Relaxed structures from a DFT study of Sb on Si's site near the interface of pseudomorphic Si0.75Ge0.25 on Si(001)

They can include metastable forms and reference structures, such as a clean host or a free molecule. Learned potentials proposed many of the starting structures, and made any amorphous part.

A periodic cell (Ge30SbSi209, charge +1), relaxed in HSE06:
240
Lattice="12.174 0 0 0 12.174 0 0 0 32.9198" pbc="T T T"
Si 7.914 0.599 0.68
Si 11.564 1.856 0.686
Si 3.037 3.032 0.705
Si 6.679 4.288 0.683
Ge 10.343 5.475 0.708
Si 1.83 6.684 0.703
Si 5.469 7.927 0.7
Ge 9.12 9.135 0.708
Ge 0.63 10.308 0.684
Si 4.27 11.565 0.708
Si 6.106 6.111 2.046
Ge 0.013 0.026 2.079
Si 3.66 1.216 2.071
Ge 7.31 2.444 2.074
Si 10.97 3.634 2.098
Si 2.406 4.85 2.053
Si 9.751 7.309 2.112
Si 1.231 8.478 2.101
Si 4.855 9.739 2.079
Si 8.47 10.98 2.08
Ge 4.249 5.497 3.429
Si 7.911 6.711 3.427
Si 1.866 0.61 3.456
Si 5.469 1.797 3.452
Si 9.165 3.03 3.466
Si 0.603 4.276 3.451
Si 11.582 7.893 3.466
Si 3.04 9.136 3.457
Si 6.667 10.355 3.45
Ge 10.305 11.57 3.487
Si 6.089 0.004 4.829
Ge 8.533 4.879 4.842
Si 0.005 6.077 4.846
Si 3.609 7.319 4.83
Si 7.292 8.518 4.775
Si 10.973 9.707 4.815
Si 2.468 10.975 4.813
Si 9.721 1.247 4.883
Ge 1.212 2.434 4.858
Ge 4.869 3.626 4.867
Si 7.887 0.646 6.209
Si 10.384 5.464 6.239
Si 1.821 6.682 6.214
Ge 5.479 7.885 6.192
Ge 9.132 9.081 6.186
Ge 0.62 10.366 6.208
Si 4.261 11.618 6.188
Si 11.537 1.823 6.258
Si 3.031 3.048 6.275
Si 6.709 4.252 6.253
Si 12.171 0.024 7.628
Si 3.656 1.224 7.609
Si 7.305 2.441 7.61
Si 10.963 3.648 7.622
Si 2.427 4.877 7.61
Si 6.081 6.053 7.611
Si 9.716 7.248 7.599
Si 1.207 8.498 7.569
Ge 4.883 9.788 7.586
Ge 8.545 10.982 7.595
Si 1.832 0.62 8.969
Si 5.478 1.853 8.968
Si 9.135 3.023 8.977
Si 0.614 4.265 8.987
Si 4.261 5.443 8.97
Si 7.903 6.648 8.959
Ge 11.544 7.924 8.982
Ge 3.004 9.148 8.987
Si 6.715 10.368 8.98
Si 10.377 11.576 9.014
Si 1.241 2.438 10.331
Si 8.502 4.839 10.325
Ge 7.331 8.519 10.348
Ge 6.12 0.03 10.37
Si 9.731 1.211 10.358
Si 4.865 3.648 10.363
Si 0.01 6.081 10.355
Ge 3.662 7.265 10.389
Si 10.954 9.764 10.403
Si 2.374 10.986 10.366
Ge 11.588 1.79 11.738
Si 3.041 3.018 11.72
Si 6.71 4.228 11.714
Ge 10.319 5.51 11.728
Si 7.954 0.626 11.782
Si 1.786 6.702 11.754
Si 5.504 7.91 11.756
Si 9.14 9.167 11.773
Si 0.607 10.346 11.763
Ge 4.221 11.579 11.753
Si 2.292 4.813 13.034
Si 6.248 6.111 13.043
Si 3.599 1.233 13.149
Si 7.325 2.448 13.127
Si 9.719 7.348 13.133
Si 1.237 8.532 13.124
Ge 10.931 3.649 13.167
Ge 4.89 9.72 13.187
Si 8.534 10.973 13.153
Si 0.006 12.132 13.162
Si 1.816 0.578 14.52
Ge 5.486 1.782 14.514
Si 9.084 3.063 14.545
Si 0.6 4.247 14.54
Sb 4.261 5.478 14.529
Si 7.951 6.712 14.544
Ge 11.56 7.96 14.516
Si 3.009 9.151 14.543
Si 10.353 11.556 14.521
Si 6.744 10.353 14.554
Ge 9.718 1.216 15.919
Ge 1.224 2.414 15.926
Si 8.521 4.881 15.914
Ge 0.011 6.084 15.934
Si 7.321 8.526 15.91
Si 10.943 9.778 15.934
Si 2.422 10.964 15.916
Si 6.093 12.129 15.939
Si 4.924 3.529 16.042
Si 3.608 7.446 16.029
Si 7.883 0.592 17.318
Si 11.553 1.828 17.329
Si 3.049 3.03 17.346
Si 6.734 4.273 17.324
Si 10.325 5.466 17.309
Si 5.512 7.942 17.309
Si 9.132 9.131 17.292
Si 0.601 10.362 17.289
Si 4.251 11.554 17.284
Si 1.827 6.705 17.355
Si 12.172 -0.001 18.67
Si 3.658 1.194 18.677
Si 7.313 2.428 18.676
Si 10.949 3.654 18.674
Si 2.448 4.87 18.687
Si 6.085 6.096 18.666
Si 9.737 7.307 18.656
Si 1.206 8.547 18.675
Si 4.87 9.753 18.672
Si 8.515 10.947 18.667
Si 1.823 0.603 20.03
Si 5.481 1.826 20.03
Si 9.133 3.038 20.038
Si 0.606 4.264 20.027
Si 4.27 5.483 20.038
Si 7.915 6.703 20.022
Si 11.557 7.916 20.026
Si 3.043 9.136 20.027
Si 6.695 10.352 20.034
Si 10.344 11.56 20.023
Si 6.091 0.003 21.391
Si 9.741 1.21 21.389
Si 1.218 2.435 21.383
Si 4.872 3.651 21.389
Si 8.519 4.872 21.382
Si 0 6.091 21.383
Si 3.65 7.311 21.387
Si 7.3 8.522 21.388
Si 10.95 9.739 21.387
Si 2.435 10.957 21.391
Si 7.916 0.608 22.749
Si 11.567 1.825 22.743
Si 3.042 3.046 22.742
Si 6.698 4.261 22.745
Si 10.347 5.479 22.74
Si 1.824 6.699 22.743
Si 5.477 7.915 22.746
Si 9.127 9.131 22.746
Si 0.605 10.347 22.744
Si 4.262 11.569 22.745
Si 0 0 24.102
Si 3.651 1.221 24.101
Si 7.306 2.435 24.103
Si 10.956 3.653 24.099
Si 2.433 4.872 24.1
Si 6.086 6.087 24.102
Si 9.738 7.303 24.101
Si 1.215 8.523 24.103
Si 4.87 9.742 24.102
Si 8.521 10.956 24.107
Si 1.825 0.612 25.459
Si 5.478 1.827 25.457
Si 9.131 3.043 25.46
Si 0.607 4.263 25.457
Si 4.259 5.478 25.457
Si 7.913 6.694 25.459
Si 11.563 7.913 25.46
Si 3.042 9.134 25.457
Si 6.694 10.348 25.462
Si 10.348 11.567 25.462
Si 6.084 0.001 26.817
Si 9.739 1.219 26.821
Si 1.217 2.439 26.817
Si 4.869 3.652 26.814
Si 8.519 4.867 26.817
Si 12.172 6.088 26.818
Si 3.651 7.306 26.812
Si 7.306 8.52 26.816
Si 10.957 9.74 26.818
Si 2.435 10.96 26.815
Si 7.909 0.609 28.174
Si 11.567 1.831 28.177
Si 3.045 3.046 28.173
Si 6.691 4.258 28.175
Si 10.344 5.475 28.174
Si 1.827 6.699 28.172
Si 5.478 7.91 28.168
Si 9.13 9.133 28.175
Si 0.611 10.35 28.172
Si 4.258 11.567 28.176
Si 0.005 0.002 29.53
Si 3.651 1.222 29.535
Si 7.298 2.432 29.535
Si 10.956 3.654 29.54
Si 2.437 4.874 29.529
Si 6.078 6.084 29.529
Si 9.733 7.301 29.527
Si 1.221 8.525 29.53
Si 4.872 9.735 29.523
Si 8.52 10.96 29.533
Si 1.828 0.61 30.892
Si 5.473 1.827 30.901
Si 9.123 3.039 30.891
Si 0.616 4.266 30.89
Si 4.255 5.48 30.897
Si 7.901 6.697 30.881
Si 11.564 7.908 30.875
Si 3.054 9.125 30.887
Si 6.691 10.35 30.886
Si 10.351 11.574 30.884
Si 8.493 4.867 32.233
Si 0.02 6.099 32.241
Si 7.274 8.515 32.238
Si 10.953 9.736 32.215
Si 2.475 10.961 32.235
Si 9.742 1.219 32.255
Si 1.22 2.438 32.25
Si 4.855 3.654 32.26
Si 3.65 7.305 32.263
Si 6.086 12.171 32.254

A periodic cell (Ge30SbSi209, charge -1), relaxed in HSE06:
240
Lattice="12.174 0 0 0 12.174 0 0 0 32.9198" pbc="T T T"
Si 7.92 0.6 0.676
Si 11.569 1.858 0.682
Si 3.043 3.033 0.701
Si 6.684 4.29 0.679
Ge 10.348 5.477 0.704
Si 1.835 6.685 0.7
Si 5.474 7.928 0.697
Ge 9.125 9.137 0.704
Ge 0.636 10.308 0.681
Si 4.275 11.567 0.705
Si 2.411 4.851 2.049
Si 6.111 6.111 2.042
Ge 0.018 0.027 2.075
Si 3.666 1.216 2.067
Ge 7.316 2.445 2.07
Si 10.976 3.635 2.095
Si 9.755 7.311 2.111
Si 1.236 8.478 2.099
Si 4.86 9.74 2.076
Si 8.474 10.981 2.077
Si 5.475 1.798 3.448
Si 0.609 4.277 3.447
Ge 4.254 5.498 3.425
Si 7.915 6.712 3.423
Si 6.673 10.356 3.447
Si 1.873 0.612 3.452
Si 9.171 3.032 3.463
Si 11.586 7.893 3.464
Si 3.045 9.137 3.454
Ge 10.31 11.571 3.485
Si 6.094 0.005 4.824
Ge 8.538 4.88 4.839
Si 0.009 6.077 4.842
Si 3.613 7.32 4.827
Si 7.298 8.518 4.771
Si 10.979 9.708 4.811
Si 2.474 10.976 4.809
Si 9.727 1.248 4.879
Ge 1.218 2.434 4.854
Ge 4.875 3.626 4.864
Si 7.895 0.647 6.204
Si 10.389 5.465 6.237
Si 1.826 6.682 6.21
Ge 5.484 7.885 6.19
Ge 9.138 9.081 6.183
Ge 0.626 10.367 6.205
Si 4.268 11.62 6.185
Si 11.544 1.824 6.254
Si 3.037 3.049 6.272
Si 6.714 4.253 6.251
Si 0.004 0.024 7.626
Si 3.664 1.225 7.605
Si 7.312 2.44 7.605
Si 10.97 3.648 7.617
Si 2.433 4.877 7.606
Si 6.086 6.051 7.609
Si 9.721 7.248 7.598
Si 1.213 8.497 7.565
Ge 4.887 9.789 7.583
Ge 8.55 10.983 7.593
Si 1.839 0.621 8.965
Si 5.486 1.855 8.964
Si 9.142 3.024 8.971
Si 0.62 4.265 8.982
Si 4.266 5.443 8.967
Si 7.908 6.648 8.957
Ge 11.55 7.923 8.978
Ge 3.008 9.148 8.984
Si 6.721 10.369 8.977
Si 10.384 11.577 9.011
Si 1.248 2.439 10.327
Si 8.507 4.837 10.321
Ge 7.334 8.519 10.346
Ge 6.125 0.031 10.368
Si 9.737 1.212 10.352
Si 4.871 3.648 10.36
Si 0.016 6.079 10.351
Ge 3.666 7.265 10.389
Si 10.957 9.765 10.4
Si 2.378 10.988 10.364
Ge 11.595 1.792 11.735
Si 3.046 3.022 11.718
Si 6.718 4.226 11.71
Ge 10.324 5.511 11.725
Si 7.962 0.627 11.778
Si 1.79 6.703 11.751
Si 5.511 7.908 11.756
Si 9.144 9.168 11.771
Si 0.612 10.347 11.759
Ge 4.225 11.579 11.754
Si 2.294 4.814 13.028
Si 6.26 6.106 13.034
Si 3.603 1.236 13.145
Si 7.331 2.447 13.122
Si 9.721 7.349 13.13
Si 1.244 8.533 13.118
Si 8.539 10.973 13.149
Ge 10.936 3.65 13.166
Ge 4.895 9.718 13.185
Si 0.012 12.132 13.158
Si 1.822 0.579 14.515
Ge 5.492 1.786 14.511
Si 9.086 3.066 14.542
Si 0.608 4.249 14.536
Sb 4.266 5.484 14.522
Si 7.956 6.713 14.539
Ge 11.566 7.961 14.511
Si 3.012 9.151 14.541
Si 10.358 11.557 14.517
Si 6.751 10.353 14.551
Ge 9.721 1.218 15.915
Ge 1.229 2.415 15.923
Si 8.524 4.883 15.911
Ge 0.016 6.084 15.931
Si 7.323 8.525 15.907
Si 10.946 9.78 15.93
Si 2.426 10.964 15.913
Si 6.097 12.13 15.936
Si 4.93 3.534 16.04
Si 3.607 7.449 16.034
Si 7.886 0.594 17.315
Si 11.558 1.83 17.326
Si 3.054 3.035 17.343
Si 6.739 4.276 17.321
Si 10.328 5.469 17.307
Si 5.514 7.944 17.307
Si 9.134 9.132 17.287
Si 0.605 10.364 17.286
Si 4.254 11.556 17.281
Si 1.829 6.708 17.355
Si 0.001 0 18.666
Si 3.661 1.197 18.671
Si 7.317 2.431 18.671
Si 10.954 3.656 18.671
Si 2.45 4.872 18.683
Si 6.089 6.098 18.661
Si 9.739 7.309 18.653
Si 1.208 8.549 18.673
Si 4.873 9.754 18.666
Si 8.518 10.947 18.663
Si 1.827 0.606 20.027
Si 5.485 1.829 20.024
Si 9.138 3.04 20.035
Si 0.609 4.266 20.025
Si 4.273 5.487 20.033
Si 7.918 6.705 20.02
Si 11.559 7.92 20.024
Si 3.046 9.139 20.023
Si 6.699 10.353 20.03
Si 10.347 11.562 20.021
Si 6.094 0.006 21.387
Si 9.745 1.212 21.386
Si 1.22 2.437 21.38
Si 4.876 3.654 21.384
Si 8.523 4.874 21.379
Si 0.002 6.094 21.381
Si 3.653 7.313 21.384
Si 7.304 8.524 21.385
Si 10.952 9.741 21.385
Si 2.438 10.959 21.388
Si 7.919 0.61 22.744
Si 11.571 1.827 22.74
Si 3.046 3.049 22.738
Si 6.702 4.264 22.741
Si 10.35 5.482 22.737
Si 1.828 6.702 22.739
Si 5.479 7.917 22.742
Si 9.129 9.134 22.744
Si 0.609 10.349 22.74
Si 4.265 11.572 22.741
Si 0.003 0.002 24.099
Si 3.655 1.223 24.096
Si 7.31 2.437 24.099
Si 10.959 3.655 24.096
Si 2.436 4.874 24.095
Si 6.089 6.089 24.097
Si 9.741 7.306 24.098
Si 1.218 8.525 24.099
Si 4.873 9.744 24.098
Si 8.523 10.959 24.103
Si 1.83 0.614 25.455
Si 5.482 1.829 25.454
Si 9.135 3.046 25.457
Si 0.611 4.266 25.454
Si 4.263 5.481 25.453
Si 7.917 6.697 25.456
Si 11.567 7.916 25.457
Si 3.046 9.136 25.453
Si 6.697 10.35 25.459
Si 10.352 11.569 25.459
Si 6.087 0.002 26.814
Si 9.743 1.221 26.817
Si 1.221 2.44 26.813
Si 4.872 3.654 26.81
Si 8.523 4.868 26.814
Si 0.002 6.089 26.814
Si 3.655 7.308 26.808
Si 7.309 8.522 26.812
Si 10.96 9.742 26.814
Si 2.439 10.962 26.812
Si 7.913 0.611 28.17
Si 11.571 1.833 28.173
Si 3.049 3.048 28.17
Si 6.696 4.26 28.171
Si 10.349 5.476 28.17
Si 1.831 6.701 28.168
Si 5.482 7.912 28.165
Si 9.134 9.135 28.171
Si 0.615 10.352 28.168
Si 4.262 11.57 28.173
Si 0.009 0.004 29.526
Si 3.656 1.224 29.532
Si 7.302 2.433 29.531
Si 10.96 3.656 29.537
Si 2.441 4.876 29.525
Si 6.082 6.085 29.526
Si 9.737 7.303 29.524
Si 1.225 8.527 29.527
Si 4.876 9.737 29.52
Si 8.524 10.962 29.53
Si 1.833 0.612 30.889
Si 5.478 1.829 30.897
Si 9.128 3.041 30.888
Si 0.621 4.267 30.887
Si 4.26 5.482 30.894
Si 7.906 6.699 30.878
Si 11.568 7.91 30.872
Si 3.058 9.127 30.884
Si 6.695 10.351 30.883
Si 10.356 11.576 30.881
Si 1.225 2.44 32.247
Si 8.498 4.868 32.229
Si 0.025 6.1 32.237
Si 7.278 8.516 32.233
Si 10.958 9.736 32.211
Si 2.48 10.962 32.232
Si 9.747 1.22 32.251
Si 4.86 3.655 32.256
Si 3.654 7.306 32.26
Si 6.091 12.172 32.25

A periodic cell (Ge60SbSi419, charge +1), relaxed in HSE06:
480
Lattice="12.174 12.174 0 -12.174 12.174 0 0 0 32.9198" pbc="T T T"
Si -0.611 1.855 0.688
Ge -1.831 5.475 0.71
Si 1.829 6.684 0.704
Si -6.706 7.927 0.702
Si 5.469 7.927 0.702
Ge -3.054 9.135 0.71
Ge 9.12 9.135 0.71
Ge 0.63 10.308 0.686
Si -7.905 11.565 0.711
Si 4.27 11.565 0.711
Si -4.26 12.773 0.682
Si 7.914 12.773 0.682
Si -0.61 14.029 0.688
Si -9.137 15.205 0.707
Si 3.037 15.206 0.707
Si -5.495 16.462 0.684
Si 6.678 16.462 0.685
Ge -1.831 17.648 0.71
Si 1.83 18.857 0.705
Ge 0.63 22.481 0.686
Si -6.068 6.11 2.049
Si 6.106 6.11 2.048
Ge 0.013 0.026 2.082
Si -1.205 3.633 2.1
Si 2.405 4.849 2.055
Si -2.423 7.31 2.116
Si 1.231 8.478 2.104
Si -7.319 9.739 2.082
Si 4.856 9.739 2.082
Si -3.704 10.98 2.083
Si 8.47 10.98 2.082
Ge 0.013 12.2 2.083
Si -8.515 13.389 2.075
Si 3.66 13.389 2.074
Ge -4.864 14.618 2.078
Ge 7.31 14.618 2.077
Si -1.204 15.807 2.102
Si 2.406 17.023 2.055
Si -2.422 19.483 2.115
Si 1.232 20.652 2.104
Ge 4.248 5.497 3.431
Si -4.264 6.711 3.431
Ge 4.248 17.671 3.434
Si -4.263 18.885 3.43
Si -3.01 3.031 3.471
Si 0.602 4.276 3.455
Si -0.592 7.894 3.472
Si -9.134 9.136 3.461
Si 3.04 9.137 3.461
Si -5.507 10.354 3.455
Si 6.669 10.354 3.456
Ge -1.869 11.569 3.493
Ge 10.305 11.569 3.492
Si -10.309 12.784 3.462
Si 1.866 12.785 3.461
Si -6.705 13.97 3.456
Si 5.469 13.971 3.457
Si -3.009 15.203 3.473
Si 0.603 16.45 3.455
Si -0.592 20.066 3.47
Ge -3.642 4.879 4.848
Si 3.609 7.319 4.833
Si -4.882 8.518 4.781
Si 7.295 8.517 4.781
Si -1.2 9.709 4.823
Si -9.706 10.975 4.818
Si 2.468 10.976 4.817
Si -6.086 12.177 4.833
Si 6.088 12.178 4.834
Ge -3.64 17.054 4.848
Si 3.609 19.494 4.836
Si -1.2 21.881 4.819
Ge 1.208 2.435 4.864
Si 0.003 6.077 4.851
Si -2.454 13.419 4.891
Si 9.72 13.421 4.888
Ge 1.212 14.608 4.864
Ge -7.305 15.8 4.871
Ge 4.869 15.8 4.873
Si 0.006 18.252 4.851
Si -1.792 5.465 6.246
Si 1.821 6.683 6.218
Ge -6.695 7.884 6.2
Ge 5.479 7.885 6.196
Ge -3.043 9.081 6.193
Ge 0.621 10.371 6.217
Si -7.912 11.616 6.194
Si 4.26 11.62 6.195
Si -4.288 12.815 6.218
Si 7.886 12.821 6.215
Si -1.788 17.637 6.246
Si 1.822 18.855 6.221
Ge -3.038 21.253 6.195
Ge 0.619 22.538 6.215
Si -0.642 1.826 6.267
Si 3.03 3.048 6.279
Si -0.637 13.998 6.265
Si 3.03 15.224 6.283
Si -5.465 16.425 6.257
Si 6.708 16.427 6.261
Si -0.005 0.024 7.633
Si -1.22 3.65 7.633
Si 2.426 4.877 7.615
Si -2.461 7.248 7.607
Si 1.206 8.498 7.574
Ge -7.292 9.787 7.595
Ge 4.883 9.788 7.591
Ge -3.634 10.976 7.609
Ge 8.545 10.982 7.6
Si 0 12.203 7.641
Si -8.518 13.398 7.613
Si 3.656 13.4 7.617
Si -4.869 14.614 7.614
Si 7.303 14.615 7.618
Si -1.208 15.823 7.63
Si 2.43 17.052 7.621
Si -6.092 18.226 7.615
Si 6.078 18.226 7.621
Si -2.449 19.421 7.612
Si 1.209 20.671 7.578
Si 0.611 4.266 8.992
Si 4.261 5.443 8.974
Si -4.273 6.647 8.971
Ge -0.631 7.925 8.986
Ge 3.003 9.15 8.992
Si -5.462 10.355 8.998
Si 6.715 10.369 8.985
Si -1.797 11.576 9.021
Si 10.377 11.576 9.021
Si -10.343 12.793 8.974
Si 1.834 12.807 8.987
Si -6.695 14.024 8.973
Si 5.475 14.032 8.978
Si -3.038 15.196 8.981
Si 9.124 15.205 8.994
Si 0.616 16.44 8.998
Si 4.261 17.618 8.986
Si -4.268 18.821 8.965
Ge -0.618 20.089 9
Ge 3.006 21.316 8.997
Si 1.239 2.438 10.335
Si -3.667 17.013 10.33
Si -3.695 4.842 10.35
Si 0.004 6.081 10.36
Ge 3.66 7.266 10.393
Ge -4.86 8.502 10.375
Ge 7.333 8.52 10.352
Si -1.224 9.763 10.409
Si -9.8 10.985 10.37
Si 2.374 10.989 10.372
Ge -6.055 12.201 10.375
Ge 6.118 12.205 10.374
Si -2.44 13.386 10.364
Si 9.728 13.385 10.363
Si 1.256 14.629 10.357
Si -7.308 15.82 10.366
Si 4.865 15.82 10.38
Si 0.032 18.25 10.382
Ge 3.66 19.441 10.407
Si -1.218 21.938 10.408
Ge -0.587 1.79 11.743
Ge -1.863 5.511 11.732
Ge -0.581 13.97 11.742
Si -9.133 15.19 11.723
Si -5.461 16.401 11.716
Ge -1.848 17.682 11.733
Si 1.782 6.702 11.756
Si -6.674 7.87 11.796
Si 5.503 7.912 11.759
Si -3.039 9.162 11.778
Si 9.142 9.167 11.778
Si 0.604 10.347 11.766
Ge -7.952 11.572 11.759
Ge 4.218 11.586 11.759
Si -4.218 12.798 11.785
Si 7.951 12.805 11.788
Si 3.044 15.232 11.759
Si 6.683 16.431 11.753
Si 1.812 18.846 11.794
Si 0.609 22.515 11.769
Si 2.29 4.812 13.035
Si -5.924 18.286 13.044
Si -2.485 7.339 13.14
Si 1.226 8.53 13.127
Si -8.572 13.404 13.149
Si 3.606 13.419 13.15
Si -4.838 14.624 13.129
Si 7.311 14.627 13.126
Si -2.45 19.523 13.136
Si 1.25 20.7 13.123
Ge -1.25 3.649 13.17
Ge -7.292 9.708 13.186
Ge 4.887 9.724 13.187
Si -3.643 10.97 13.156
Si 8.532 10.976 13.153
Si 0.008 12.135 13.165
Ge -1.212 15.833 13.176
Si 2.45 17.039 13.151
Si 6.094 18.234 13.161
Si 0.007 24.303 13.163
Si 0.599 4.24 14.54
Sb 4.261 5.478 14.528
Si -4.271 6.697 14.531
Ge -0.632 7.952 14.513
Si 3.003 9.151 14.543
Si -1.821 11.556 14.52
Si 10.353 11.556 14.523
Si -10.351 12.735 14.522
Si 1.82 12.762 14.52
Ge -6.682 13.955 14.513
Ge 5.469 14.006 14.53
Si -3.072 15.244 14.542
Si 9.072 15.242 14.545
Si 0.65 16.437 14.526
Si 4.263 17.652 14.53
Si -4.222 18.892 14.544
Ge -0.603 20.128 14.517
Si -5.435 10.342 14.553
Si 6.737 10.369 14.556
Si 3.023 21.277 14.557
Ge 1.226 2.403 15.922
Si -3.666 4.887 15.913
Ge 0.007 6.08 15.931
Si -4.859 8.514 15.91
Si 7.318 8.536 15.906
Si -1.233 9.776 15.932
Si -9.743 10.935 15.908
Si 2.422 10.969 15.912
Si -6.081 12.123 15.935
Si 6.084 12.158 15.93
Ge -2.454 13.392 15.918
Ge 9.714 13.393 15.915
Ge 1.228 14.601 15.926
Si 4.871 15.858 15.927
Si -3.65 17.057 15.911
Ge 0.023 18.249 15.934
Si 3.659 19.466 15.911
Si -1.227 21.949 15.929
Si 3.607 7.446 16.027
Si -7.249 15.702 16.04
Si -0.623 1.826 17.325
Si -1.856 5.464 17.303
Si -6.691 7.915 17.27
Si 5.512 7.945 17.306
Si -3.047 9.128 17.285
Si 9.133 9.133 17.288
Si 0.601 10.363 17.284
Si -7.925 11.546 17.279
Si 4.252 11.562 17.279
Si -4.291 12.764 17.313
Si 7.878 12.77 17.314
Si -0.617 14.004 17.323
Si -9.126 15.201 17.342
Si 3.078 15.231 17.307
Si -5.438 16.447 17.32
Si 6.695 16.449 17.285
Si -1.843 17.642 17.304
Si 1.867 18.876 17.315
Si 0.606 22.531 17.284
Si 1.824 6.704 17.351
Si -6.088 6.096 18.648
Si -7.307 9.73 18.646
Si -2.434 19.48 18.65
Si 1.222 20.705 18.649
Si -1.228 3.654 18.668
Si 2.446 4.869 18.682
Si 6.086 6.097 18.661
Si -2.438 7.306 18.651
Si 1.205 8.547 18.671
Si 4.87 9.758 18.665
Si -3.659 10.944 18.661
Si 8.514 10.95 18.66
Si -0.002 12.175 18.663
Si -8.516 13.363 18.67
Si 3.662 13.391 18.651
Si -4.862 14.601 18.671
Si 7.296 14.617 18.65
Si -1.224 15.828 18.67
Si 2.446 17.044 18.669
Si -0.002 24.343 18.662
Si 0.603 4.263 20.022
Si 4.269 5.483 20.032
Si -4.265 6.7 20.013
Si -0.618 7.916 20.02
Si -9.13 9.133 20.015
Si 3.043 9.138 20.021
Si -5.486 10.341 20.016
Si 6.696 10.352 20.028
Si -1.83 11.56 20.017
Si 10.343 11.56 20.016
Si -10.352 12.776 20.025
Si 1.831 12.787 20.012
Si -6.694 13.997 20.024
Si 5.48 14.002 20.018
Si -3.04 15.211 20.033
Si 9.12 15.214 20.02
Si 0.611 16.439 20.017
Si 4.269 17.657 20.021
Si -4.257 18.877 20.017
Si -0.604 20.087 20.008
Si 1.217 2.434 21.377
Si -3.657 4.872 21.373
Si -0.001 6.091 21.378
Si 3.651 7.311 21.382
Si -4.874 8.521 21.378
Si 7.301 8.523 21.382
Si -1.224 9.74 21.381
Si -9.738 10.953 21.382
Si 2.437 10.965 21.378
Si -6.085 12.169 21.378
Si 6.09 12.181 21.382
Si -2.433 13.383 21.384
Si 9.736 13.388 21.375
Si 1.218 14.611 21.373
Si -7.302 15.824 21.383
Si 4.871 15.828 21.378
Si -3.655 17.045 21.377
Si 0.001 18.264 21.374
Si 3.651 19.481 21.376
Si -1.219 21.909 21.373
Si -0.612 1.825 22.734
Si 3.041 3.046 22.737
Si -1.829 5.479 22.733
Si 1.824 6.699 22.738
Si -6.698 7.913 22.738
Si 5.477 7.915 22.741
Si -3.049 9.13 22.739
Si 9.131 9.13 22.737
Si 0.608 10.35 22.734
Si -7.913 11.567 22.738
Si 4.262 11.57 22.738
Si -4.261 12.778 22.74
Si 7.915 12.782 22.741
Si -0.606 13.999 22.736
Si 3.043 15.221 22.734
Si -5.477 16.435 22.741
Si 6.696 16.435 22.737
Si -1.826 17.654 22.733
Si 1.826 18.872 22.735
Si 0.606 22.519 22.736
Si -0.002 0 24.093
Si -1.219 3.653 24.093
Si 2.433 4.872 24.095
Si -6.089 6.087 24.095
Si 6.085 6.087 24.098
Si -2.436 7.303 24.094
Si 1.216 8.525 24.096
Si -7.304 9.74 24.095
Si 4.869 9.743 24.096
Si -3.654 10.955 24.101
Si 8.523 10.956 24.098
Si 0 12.175 24.097
Si -8.523 13.393 24.095
Si 3.651 13.396 24.094
Si -4.869 14.606 24.096
Si 7.306 14.609 24.096
Si -1.218 15.826 24.093
Si 2.433 17.046 24.093
Si -2.435 19.477 24.095
Si 1.215 20.696 24.096
Si -3.043 3.043 25.455
Si 0.606 4.263 25.453
Si 4.259 5.478 25.454
Si -4.261 6.693 25.454
Si -0.611 7.914 25.454
Si -9.132 9.133 25.452
Si 3.043 9.134 25.453
Si -5.481 10.347 25.457
Si 6.695 10.347 25.455
Si -1.826 11.566 25.457
Si 10.348 11.566 25.456
Si -10.35 12.785 25.452
Si 1.826 12.786 25.454
Si -6.697 14 25.453
Si 5.478 14 25.452
Si -3.043 15.216 25.454
Si 0.607 16.437 25.453
Si 4.259 17.652 25.452
Si -4.26 18.868 25.454
Si -0.61 20.087 25.455
Si 1.216 2.438 26.813
Si -3.655 4.866 26.814
Si -0.003 6.088 26.814
Si 3.65 7.306 26.808
Si -4.868 8.52 26.812
Si 7.306 8.52 26.812
Si -1.218 9.74 26.814
Si -9.74 10.96 26.81
Si 2.435 10.96 26.811
Si -6.09 12.174 26.813
Si 6.084 12.174 26.812
Si -2.435 13.393 26.817
Si 9.739 13.393 26.816
Si 1.217 14.612 26.813
Si -7.305 15.825 26.811
Si 4.868 15.826 26.81
Si -3.655 17.039 26.813
Si -0.002 18.261 26.814
Si 3.651 19.48 26.808
Si -1.217 21.914 26.814
Si -0.608 1.83 28.175
Si 3.044 3.045 28.171
Si -1.83 5.475 28.172
Si 1.826 6.699 28.169
Si -6.696 7.909 28.165
Si 5.478 7.91 28.165
Si -3.044 9.132 28.173
Si 9.13 9.133 28.172
Si 0.611 10.35 28.17
Si -7.916 11.567 28.173
Si 4.259 11.567 28.173
Si -4.265 12.783 28.171
Si 7.909 12.783 28.171
Si -0.607 14.004 28.175
Si 3.045 15.22 28.171
Si -5.482 16.431 28.172
Si 6.691 16.431 28.172
Si -1.83 17.648 28.172
Si 1.827 18.873 28.169
Si 0.611 22.524 28.169
Si -1.218 3.654 29.538
Si 2.436 4.874 29.527
Si 6.078 6.084 29.527
Si -2.441 7.301 29.526
Si 1.221 8.525 29.529
Si -7.302 9.735 29.521
Si 4.872 9.735 29.522
Si -3.654 10.96 29.532
Si 8.52 10.96 29.532
Si -12.169 12.176 29.528
Si 0.005 12.176 29.528
Si -8.523 13.395 29.533
Si 3.652 13.396 29.533
Si -4.876 14.605 29.533
Si 7.298 14.605 29.533
Si -1.218 15.827 29.539
Si 2.436 17.048 29.527
Si 6.078 18.257 29.527
Si -2.441 19.475 29.525
Si 1.221 20.699 29.529
Si 0.616 4.265 30.89
Si 4.255 5.48 30.897
Si -4.273 6.696 30.881
Si -0.61 7.908 30.875
Si -9.12 9.125 30.887
Si 3.054 9.125 30.887
Si -5.484 10.349 30.886
Si 6.69 10.349 30.886
Si -1.823 11.574 30.884
Si 10.351 11.574 30.883
Si -10.346 12.784 30.892
Si 1.828 12.784 30.892
Si -6.701 14.001 30.901
Si 5.473 14.001 30.901
Si -3.051 15.213 30.891
Si 9.123 15.213 30.891
Si 0.616 16.439 30.89
Si 4.255 17.654 30.897
Si -4.273 18.87 30.881
Si -0.61 20.082 30.875
Si -3.681 4.866 32.234
Si 0.02 6.098 32.241
Si -4.901 8.515 32.238
Si 7.274 8.515 32.238
Si -1.221 9.735 32.216
Si -9.699 10.961 32.236
Si 2.475 10.961 32.236
Si -3.68 17.04 32.234
Si 0.02 18.272 32.242
Si -1.221 21.909 32.216
Si 1.22 2.438 32.251
Si 3.649 7.304 32.263
Si -6.088 12.171 32.255
Si 6.086 12.171 32.255
Si -2.432 13.392 32.256
Si 9.742 13.392 32.256
Si 1.22 14.612 32.251
Si -7.319 15.828 32.261
Si 4.855 15.828 32.261
Si 3.649 19.478 32.263
